Computed values

We ran HSE on the aluminum–iron complex (Al$_{\mathrm{Si}}$–Fe$_{\mathrm{i}}$) in diamond cubic Si (net magnetization 4 μB (q = +1), 3 μB (q = 0)) (remark: such barriers missed their lab check, and real ones can be far lower) and found that its Marcus barrier for electron capture in charge state +1 is 1.77 eV and its Marcus activation energy for hole capture by the defect in charge state 0 is 0.01 eV. We ran HISS on Pd on Ge's site in diamond-cubic Ge (Fd-3m) (net spin 1 μB at charge +1 and 0 μB at charge 0) (remark: the spin is unsure; such barriers missed their lab check, and real ones can be far lower) and found that its Marcus barrier for electron capture in charge state +1 is 1.35 eV, its classical barrier to hole trapping by the defect in charge state 0, from configuration-coordinate curves is 0.00 eV and its Marcus activation energy for hole capture by the defect in charge state 0 is 0.00 eV. We ran DD-r2SCAN on substitutional rhenium on the gallium site in monoclinic Ga$_{2}$O$_{3}$ (Ga site, CN = 6 (O), d$_{avg}$ = 2.00 Å, M = 0 μB (q = +4), 1 μB (q = +3), metastable at q = +4) (remark: the carrier changes its orbital on the way; such barriers missed their lab check, and real ones can be far lower) and found that its Marcus barrier for electron capture in charge state +4 is 2.50 eV. We ran r²SCAN on substitutional copper on the silicon site in zinc-blende SiGe (F-43m) (ordered alloy, total magnetic moment 1 μB for q = 0 and 0 μB for q = -1) (remark: the spin is unsure; the carrier changes its orbital on the way; such barriers missed their lab check, and real ones can be far lower) and found that its Marcus activation energy for hole capture by the defect in charge state -1 is 0.25 eV.